DFT results

Crystal	Space group	System	Method	Remark	Defect formation energy [eV]
Ta2F	No. 69	neutral F self-interstitial, 36-atom cell, Ta-rich	DFT (PBEsol)	-	-0.89
FeOF	Pmn21	neutral Fe vacancy, 24-atom cell, from the pure elements	DFT (PBEsol)	-	4.44
zinc-blende aluminum monophosphide	-	neutral P-site vacancy, 54-atom cell, P-rich	r2SCAN meta-GGA	-	4.67
LaYAl2O6	R32	neutral La-on-Y antisite, 40-atom cell, from the pure elements	DFT (PBE)	doubtful: it includes the strain energy of another functional's geometry	0.07
MoWTe4	No. 187	neutral Mo-site vacancy, 24-atom cell, from the pure elements	optB88-vdW	doubtful: it includes the strain energy of another functional's geometry	2.58
indium gallium zinc oxide	No. 160	neutral In on the Ga site, 28-atom cell, from the pure elements	DFT (PBEsol)	-	1.39
Ge3C	No. 160	neutral Ge-site vacancy (next to 1 C), 28-atom cell, Ge-rich	PET-OMAD-S (machine-learned potential)	-	-0.04
La2Ti2O7	Cmc21	neutral La vacancy (7-fold site), 44-atom cell, from the pure elements	DFT (PBE)	-	12.50
Sc2YGaN4	Pmmm	neutral Ga vacancy, 32-atom cell, from the pure elements	AM05	doubtful: it includes the strain energy of another functional's geometry	5.75
Zn4ScNaAs4	No. 2	neutral Zn-site vacancy (7-fold site), 30-atom cell, from the pure elements	r2SCAN+D3(BJ)+SOC	doubtful: it includes the strain energy of another functional's geometry	1.73
gamma-Ge3N4	Fd-3m	neutral Li interstitial, 28-atom cell, N-rich	PET-MAD-S 1.6 (machine-learned potential)	-	1.29
Tl3ClBr2	No. 187	neutral Cl-site vacancy, under -2.4% of biaxial strain in the (0001) plane (on the ordered crystal's own axes), 24-atom cell, from the pure elements	MACE-MPA-0 (machine-learned potential)	-	2.15